Computed values

1. CH3C(CH2)CH3 adsorbed on the (100) facet of NiAl with Al as the terminating layer: rev-vdW-DF2 zero-point energy change on adsorption -0.02 eV, net Bader charge on the adsorbate -1.39 e, work function change on adsorption (one adsorbate per 1.0 nm²) -0.04 eV, highest harmonic wavenumber of the adsorbate 2958 cm-1